DFT results

1. alpha-quartz silica, Be at the Si position (Be_Si), charge -2, atom: O with 1 Si at 1.55 Å and 1 Be at 1.64 Å, 1.6 Å from the defect: r2SCAN ΔSCF (remark: such values missed their lab check) core-level O 1s binding-energy shift (relative to the perfect crystal) -4.37 eV, initial-state part of the O 1s shift (relative to the perfect crystal) -4.11 eV, final-state (screening) part of the O 1s shift (relative to the perfect crystal) -0.26 eV